rhombohedral CaN₂Zr (space group R-3m, rhombohedral)
functional: r2SCAN
Debye velocity v_D: 5.70 km s⁻¹
fastest elastic wave speed in any crystal direction: 8.74 km s⁻¹
slowest speed of sound in any crystal direction: 4.84 km s⁻¹
polycrystalline specific acoustic impedance ρv_L: 41.9 MRayl
Cahill minimum thermal conductivity κ_min at room temperature: 1.39 W m-1 K-1

tetragonal AgCuHgI₄ (space group I-4, tetragonal)
functional: r2SCAN+rVV10
Debye velocity v_D: 1.23 km s⁻¹
fastest elastic wave speed in any crystal direction: 2.42 km s⁻¹
slowest speed of sound in any crystal direction: 0.82 km s⁻¹
polycrystalline specific acoustic impedance ρv_L: 13.8 MRayl
Cahill minimum thermal conductivity κ_min at room temperature: 0.23 W m-1 K-1

tetragonal AcGa₂Ru₂ (space group I4/mmm, tetragonal)
functional: r2SCAN
remark: metallic, and in good metals electrons carry most of the heat
Debye velocity v_D: 1.78 km s⁻¹
fastest elastic wave speed in any crystal direction: 4.15 km s⁻¹
slowest speed of sound in any crystal direction: 1.28 km s⁻¹
polycrystalline specific acoustic impedance ρv_L: 34.5 MRayl
Cahill minimum thermal conductivity κ_min at room temperature: 0.50 W m-1 K-1